vanadium silicide V3Si2 in P4/mbm; PET-MAD-S 1.6 (machine-learned potential); lowest q = 0 optical phonon frequency ν_opt (minus sign if imaginary): 137.0 cm-1
Ag2CuSiS4 in I-4, neutral antisite copper on the silicon sublattice, 32-atom cell, from the pure elements; PET-OMAD-S (machine-learned potential); energy of formation: 2.41 eV
intermetallic Ba2CuZn3Sn4 in C222; HSE12s; density of states within about 0.4 eV of the Fermi energy: 0.281 states/eV per atom
SrGa2S2Se2 in Cccm, neutral gallium vacancy defect, 42-atom cell; DD-PBE0; calculated maximum gap around the Fermi energy: 1.315 eV; total spin moment ms of the cell: 1 Bohr magnetons; largest local magnetic moment (spin contribution): 0.355 Bohr magnetons
Mg2OS in Pmmn, arsenic atom occupying a sulfur lattice site, 1 in 8; PBEsol+D3(BJ); calculated maximum gap around the Fermi energy: 2.175 eV; calculated HOMO-LUMO gap: 0.180 eV
intermetallic CaYPd4Al2(11-20) surface in P-6m2, 4.3 Å film; HSE06 (remark: doubtful); density of states within about 0.2 eV of the Fermi energy: 0.478 states/eV per atom
Ca2NbPt3Ge4 in C222, In substituting for Ge (site 3 of 3), 1 in 12; PBEsol; density of states within about 0.4 eV of the Fermi energy: 0.478 states/eV per atom
ordered AgZnAl0.75Ga0.25Te3 in P1; LDA (remark: doubtful: it includes the strain energy of another functional's geometry); formation energy referenced to the Cm phases of AgZnGaTe3 and AgZnAlTe3: 0.419 meV/atom
sodium copper carbide NaCuC2 in P4/mmm, (110) surface plane, 13.1 Å film; HSE06; average nearest-neighbour interatomic distance: 1.761 Å; extent of the slab's atomic coordinates along the surface normal: 10.84 Å; minimum interatomic distance: 1.239 Å
2H-zinc sulphide, chromium atom occupying a zinc lattice site, 5.56% Cr; r2SCAN; unit-cell edge length a: 3.806 Å; unit-cell edge length c: 6.275 Å; average distance from the dopant site to its 4 nearest neighbors: 2.387 Å; volume change per atom: 0.475 %
intermetallic PuIn(110) surface in P4/mmm, 11.0 Å film; LDA (remark: doubtful: it includes the strain energy of another functional's geometry); γ_surf: 1.19 J/m^2
niobium silicide Nb3Si2 in P4/mbm, (101) surface plane, 9.3 Å film; HSE06 (remark: doubtful: it includes the strain energy of another functional's geometry); γ_surf: 2.70 J/m^2
barium strontium tin oxide Ba4SrSn3O12 in Im-3m, neutral oxygen vacancy defect (next to 2 Sn), 40-atom cell; HSE06; density of states within about 0.4 eV of the Fermi energy: 0.625 states/eV per atom
intermetallic Sc2ZrAl5(100) surface in I4/mmm, 4.1 Å film; PBEsol; density of states within about 0.2 eV of the Fermi energy: 0.957 states/eV per atom
ordered Mg0.5Cd0.5S(11-20) surface in R3m, 4.1 Å film; HSE06; E_vac − E_CBM: 3.22 eV
intermetallic TiTaNbMo6(100) surface in Fmm2, 9.1 Å film; HSE06 (remark: doubtful: it includes the strain energy of another functional's geometry); γ_surf: 2.85 J/m^2